Simulation summary

r2SCANh run on Si₃As₄ (P4̄3m) finished: formation energy = -0.1 eV/atom
r²SCAN run on gallium aluminum oxide (GaAlO₃) (R32) finished: net magnetic moment μ = 0.0 Bohr magnetons per atom
r2SCAN+rVV10 run on intermetallic Sr₄GaSn₃ (Pmm2) finished: net magnetic moment μ = 0.0 Bohr magnetons per atom
r²SCAN run on intermetallic FeNi₅ (Cmmm) finished: calculated density = 9.01 g cm⁻³, energy relative to the most stable decomposition products = 3 meV per atom, E_coh = 4.74 eV/atom, Fermi-level density of states = 0.61 per eV per atom
r²SCAN run on Mn₅SiC (Cmcm) finished: calculated density = 6.69 g cm⁻³, energy relative to the most stable decomposition products = 15 meV per atom, E_coh = 4.24 eV/atom, Fermi-level density of states = 0.56 per eV per atom [measured: Mn5SiC (Cmc21): density 6.67 g/cm³ (X-ray density, X-ray diffraction)]
the Boltzmann equation for a metal (r2SCAN, scaled by Ziman's formula, with PBEsol's spin-orbit correction) run on MAX-phase GaTa₂C finished: r2SCAN Ziman electron-phonon resistivity at 77 K, SOC-corrected where applicable = 3.33 micro-ohm cm
r²SCAN run on Sr3Co(CN)3 (P63/m) finished: a-axis lattice thermal conductivity at 300 K (r2SCAN, phonon BTE) = 1.81 W/(m·K), b-axis lattice thermal conductivity at 300 K from the Boltzmann transport equation with r2SCAN = 1.81 W/(m·K), c-axis lattice thermal conductivity at 300 K from the Boltzmann transport equation with r2SCAN = 3.26 W/(m·K), thermal-conductivity-weighted median phonon mean free path at 300 K from r2SCAN BTE calculations = 25.3 nm, mean κ_lat at 300 K with no phonon–isotope scattering (r2SCAN phonon BTE) = 2.30 W/(m·K), relative weight of four-phonon processes in the scattering of heat-conducting phonons at 300 K (r2SCAN Boltzmann transport) = 28.4 %
r²SCAN run on titanium technetium boride (TiTcB₂) (Pnma) finished: average volume per atom = 11 Å^3/atom
BSE on r2SCAN run on ZnCsPO₄ (Pnma) finished: linear dichroism at the P 1s absorption edge = 0.24 Mb, Bethe-Salpeter exciton binding energy Eb of the first P 1s absorption peak = -0.2 eV
r²SCAN run on (110) intermetallic ZrIn surface (P4/mmm) finished: work function Φ = 3.9 eV
HSE06 with spin-orbit coupling run on Sb₂AsS₂ (C2/m) finished: Eg,dir − Eg (HSE06+SOC) = 0.13 eV, SOC-induced band gap narrowing (HSE06) = 0.05 eV
DD-RSH-CAM with spin-orbit coupling run on Ga₂Sb₂C₄N₂H₁₆S₇ (C2/c) finished: computed band gap = 4.4 eV